Computed values

We ran HSE06 on In₂AgSb (space group No. 38) (cell parameters taken from In₂AuSb) and found that its mean Fermi velocity ⟨v_F⟩ is 10.23 10⁵ m/s.

We ran rMS-RPBEl on Pt₃Ni₄Cu (space group No. 139) (at a pressure of 10 GPa) and found that its magnetic moment per atom is 0.46 μ_B/atom.

We ran EAM (force field) on Au₂Cu₃ (space group No. 12) and found that its θ_D from the mean sound velocity is 188.6 K.

We ran PBEsol+D3(BJ) on InGa2NAs2 (space group Imm2) (remark: doubtful: it includes the strain energy of another functional's geometry) and found that its ΔH_f is -0.08 eV/atom.

We ran rev-vdW-DF2 on Bi₃SbSeTe₅ (space group No. 160) (+3% equibiaxial strain in (0001)) (remark: doubtful: the gap is so narrow that the bands may be crossed or inverted) and found that its calculated VBM–CBM gap is 0.10 eV.

We ran HSE06 on CePtSi (space group No. 194) and found that its calculated direct gap E_g,dir is 0.361 eV.

We ran WC on Fe₂CrCSn (space group No. 123) and found that its density of states within about 0.2 eV of the Fermi energy is 0.841 states/eV per atom, its spin polarization ratio near the Fermi energy is -26.22 % and its largest single-site spin moment (m_max) is 1.447 μB.

We ran r2SCAN on ZrTiCu (space group No. 65) (remark: without LO-TO splitting) and found that its highest optical phonon frequency at Γ is 254 cm^-1.